GaBSb<sub>2</sub> (R3m, #160)
functional: DFT-PBEsol
incompressibility: 68 GPa

ordered Cs<sub>0.75</sub>Na<sub>0.25</sub>Se (Immm, #71)
functional: SevenNet-l3i5 (machine-learned potential)
remark: without LO-TO splitting
highest phonon wavenumber at q = 0 (without LO–TO splitting): 217 cm-1